DFT-r2SCAN gives AgLa5Te4 (#71) a ρ of 6.46 g/cm3, an energy relative to the most stable decomposition products of 28 meV atom⁻¹, a cohesion energy of 4.65 eV/atom and a D(EF) of 0.66 per eV per atom.